DFT results

| Compound | Method | Remark | Result |
|---|---|---|---|
| gas-phase reaction WCl5(NHMe) → WCl5 + NHMe | a collision-limit estimate on ωB97M-V//PBE0-D3(BJ) | not checked against measurements; unsure, as CCSD(T) disagrees; spin-orbit coupling is treated only roughly | log10 of an upper bound on the high-pressure rate constant in s⁻¹ (200 °C) -2.8; log10 of an upper bound on the high-pressure rate constant in s⁻¹ (300 °C) 0.9; log10 of an upper bound on the high-pressure rate constant in s⁻¹ (400 °C) 3.4 |
| gas-phase reaction InMe3(OH2) → InMe3 + H2O | a collision-limit estimate on CCSD(T)//PBE0-D3(BJ) | not checked against measurements | log10 of an upper bound on the high-pressure rate constant in s⁻¹ (200 °C) 12.2; log10 of an upper bound on the high-pressure rate constant in s⁻¹ (300 °C) 12.9 |
| the gas-phase reaction AlMe3(OH2) → AlMe3 + H2O | a collision-limit estimate on r²SCAN-D4//PBE0-D3(BJ) | not checked against measurements | log10 of an upper bound on the high-pressure rate constant in s⁻¹ (200 °C) 9.2; log10 of an upper bound on the high-pressure rate constant in s⁻¹ (300 °C) 10.4; log10 of an upper bound on the high-pressure rate constant in s⁻¹ (400 °C) 11.3 |
| gas-phase reaction AlBr3(NMe3) → AlBr3 + NMe3 | a collision-limit estimate on PBE0-D3(BJ) | not checked against measurements | log10 of an upper bound on the high-pressure rate constant in s⁻¹ (200 °C) -0.3; log10 of an upper bound on the high-pressure rate constant in s⁻¹ (300 °C) 3.1; log10 of an upper bound on the high-pressure rate constant in s⁻¹ (400 °C) 5.4 |
| gas-phase reaction WOF4(PMe3) → WOF4 + PMe3 | a collision-limit estimate on CCSD(T)//PBE0-D3(BJ) | not checked against measurements | log10 of an upper bound on the high-pressure rate constant in s⁻¹ (200 °C) 6.8; log10 of an upper bound on the high-pressure rate constant in s⁻¹ (300 °C) 8.7; log10 of an upper bound on the high-pressure rate constant in s⁻¹ (400 °C) 10.0 |
| gas-phase reaction RuCpH(CO)2 → RuH(CO)2 + Cp | a collision-limit estimate on CCSD(T)//PBE0-D3(BJ) | not checked against measurements | log10 of an upper bound on the high-pressure rate constant in s⁻¹ (200 °C) -31.9; log10 of an upper bound on the high-pressure rate constant in s⁻¹ (300 °C) -22.7; log10 of an upper bound on the high-pressure rate constant in s⁻¹ (400 °C) -16.2 |
| gas-phase reaction [La(SiH3)3]2 → 2 La(SiH3)3 | a collision-limit estimate on ωB97M(2)//PBE0-D3(BJ) | not checked against measurements; a species has a lower, rearranged form | log10 of an upper bound on the high-pressure rate constant in s⁻¹ (200 °C) -14.2; log10 of an upper bound on the high-pressure rate constant in s⁻¹ (300 °C) -7.5; log10 of an upper bound on the high-pressure rate constant in s⁻¹ (400 °C) -2.8 |
| gas-phase reaction LaCp2Br → LaCp2 + Br | a collision-limit estimate on CCSD(T)//PBE0-D3(BJ) | not checked against measurements; a large T1 diagnostic | log10 of an upper bound on the high-pressure rate constant in s⁻¹ (200 °C) -36.5; log10 of an upper bound on the high-pressure rate constant in s⁻¹ (300 °C) -27.4; log10 of an upper bound on the high-pressure rate constant in s⁻¹ (400 °C) -21.0 |
| gas-phase reaction GeH3(NEt2) → GeH2(NEt2) + H | a collision-limit estimate on r²SCAN-D4//PBE0-D3(BJ) | not checked against measurements | log10 of an upper bound on the high-pressure rate constant in s⁻¹ (200 °C) -17.8; log10 of an upper bound on the high-pressure rate constant in s⁻¹ (300 °C) -11.7; log10 of an upper bound on the high-pressure rate constant in s⁻¹ (400 °C) -7.5 |
| the gas-phase reaction Mo(CO)5(OH2) → Mo(CO)5 + H2O | a collision-limit estimate on CCSD(T)//PBE0-D3(BJ) | not checked against measurements | log10 of an upper bound on the high-pressure rate constant in s⁻¹ (200 °C) 7.8; log10 of an upper bound on the high-pressure rate constant in s⁻¹ (300 °C) 9.2; log10 of an upper bound on the high-pressure rate constant in s⁻¹ (400 °C) 10.2 |
| the gas-phase reaction Ir(C5Me5)(CO)2 → Ir(C5Me5)(CO) + CO | a collision-limit estimate on CCSD(T)//PBE0-D3(BJ) | not checked against measurements; a ground state's spin is unsure | log10 of an upper bound on the high-pressure rate constant in s⁻¹ (200 °C) -11.2; log10 of an upper bound on the high-pressure rate constant in s⁻¹ (300 °C) -5.9; log10 of an upper bound on the high-pressure rate constant in s⁻¹ (400 °C) -2.2 |
| gas-phase reaction [GaH2Br]2 → 2 GaH2Br | a collision-limit estimate on ωB97M-V//PBE0-D3(BJ) | not checked against measurements | log10 of an upper bound on the high-pressure rate constant in s⁻¹ (200 °C) 7.0; log10 of an upper bound on the high-pressure rate constant in s⁻¹ (300 °C) 8.9; log10 of an upper bound on the high-pressure rate constant in s⁻¹ (400 °C) 10.2 |